{"formula": "Si", "case": "C interstitial, charge -1, spin 1/2, about Cs symmetry, nucleus: Si with 1 C at 1.81 Å and 3 Si at 2.32 to 2.44 Å, 2.71 Å from the atom with the most spin", "xc": "hybrid DFT (HSE06)", "integrated spin magnetization in the atom's Voronoi volume [electrons]": 0.019, "s-orbital spin population in the atom's PAW sphere [electrons]": 0.005, "l = 1 component of the spin population in the atom's PAW sphere [electrons]": -0.002, "Nd↑ − Nd↓ in the atom's PAW sphere [electrons]": 0.005}
{"formula": "zinc-blende SiC", "case": "substitutional B impurity at the C site, 3C polytype, charge +1, spin 1, about C3v symmetry, nucleus: Si with 4 C at 1.88 to 1.89 Å, 3.64 Å from the atom with the most spin, mean of 3 alike", "xc": "r2SCAN on HSE06 geometries", "remark": "the ground state is unsure", "integrated spin magnetization in the atom's Voronoi volume [electrons]": -0.001}
{"formula": "m-HfO2", "case": "O–O defect pair (O_i–O_i), charge +1, spin 1/2, about C1 symmetry, nucleus: Hf with 8 O at 2.08 to 2.26 Å, 2.21 Å from the atom with the most spin", "xc": "hybrid DFT (HSE06)", "integrated spin magnetization in the atom's Voronoi volume [electrons]": -0.011, "l = 1 component of the spin population in the atom's PAW sphere [electrons]": -0.001, "Nd↑ − Nd↓ in the atom's PAW sphere [electrons]": -0.011}
{"formula": "alpha-quartz SiO2", "sg": "#154", "case": "Ge–Ge defect pair (Ge_Si–Ge_Si), charge -1, spin 1/2, about C1 symmetry, nucleus: Ge with 4 O at 1.79 to 1.92 Å, part of the defect and with the most spin", "xc": "r2SCAN on HSE06 geometries", "remark": "this charge is never the stable one", "integrated spin magnetization in the atom's Voronoi volume [electrons]": 0.398}
{"formula": "β-Si3N4", "case": "Ti–H defect pair (Ti_Si–H_i), charge -2, spin 1/2, about Cs symmetry, nucleus: Si with 4 N at 1.69 to 1.76 Å, 3.28 Å from the atom with the most spin, mean of 2 alike", "xc": "PBEsol on HSE06 geometries", "integrated spin magnetization in the atom's Voronoi volume [electrons]": 0.007}